First-principles data

Q: What does DFT-LDA give for CuPt-ordered In0.5Ga0.5As (+2.4% biaxial strain in the (0001) plane)?
A: The volume per atom is 25.8 Å³/atom.

Task: estimate the GFN1-xTB (tight binding) result for Ga6N5P (Cm).
Answer: lowest optical phonon frequency at Γ (imaginary shown as negative) 68.64 cm-1